According to r²SCAN+rVV10, the Ho2O3 (110) (Ia-3)/InSe (0001) (P6_3/mmc) interface has a work of interfacial separation of 0.40 J/m2, a shortest distance across the interface of 2.87 Å and a potential step due to the interface dipole of -0.15 eV. At the r²SCAN+rVV10 with HSE06 band edges level, Pm-3m LaZn(100) on F-43m TiNiSn(100) (remark: this method failed a lab check: a barrier's change between two metals on one substrate) shows a Schottky barrier height for electrons of -0.03 eV and a Schottky barrier height for holes of 0.62 eV.